First-principles data

Ru$_3$Ir (Imm2, #44) by PBEsol => lattice constant a 2.700 Å, lattice constant b 8.544 Å, lattice constant c 4.680 Å, density 15.24 g/cm³, mean distance to the nearest neighbour 2.641 Å, shortest distance between two atoms 2.640 Å
Ge2Sn (P-3m1) by PBE => lattice constant a 4.293 Å, lattice constant c 10.55 Å, density 5.208 g/cm³, mean distance to the nearest neighbour 2.579 Å, shortest distance between two atoms other than H 2.488 Å